First-principles data

monoclinic Mn5 O8 (space group C2/m) | harmonic phonons (r2SCAN, with PBEsol+U's Born charges) | zero-point energy (ZPE) calculated with r2SCAN 73.7 meV per atom | highest phonon frequency calculated with r2SCAN 705 cm^-1 | minimum r2SCAN phonon frequency at cell-doubling zone-boundary points (negative if imaginary) 57 cm^-1 | ratio of upper to lower edge energy of the lowest-energy phonon gap with the r2SCAN meta-GGA (taken as 1 if gapless) 1 | r2SCAN harmonic volumetric specific heat at 298 K 2.934 MJ/(m³·K)
Cu2NiSnO4 (space group P2/m) | harmonic phonons (r2SCAN, with PBEsol+U's Born charges) | zero-point energy (ZPE) calculated with r2SCAN 61.8 meV per atom | highest phonon frequency calculated with r2SCAN 737 cm^-1 | minimum r2SCAN phonon frequency at cell-doubling zone-boundary points (negative if imaginary) 44 cm^-1 | ratio of upper to lower edge energy of the lowest-energy phonon gap with the r2SCAN meta-GGA (taken as 1 if gapless) 1.08 | r2SCAN harmonic volumetric specific heat at 298 K 2.68 MJ/(m³·K)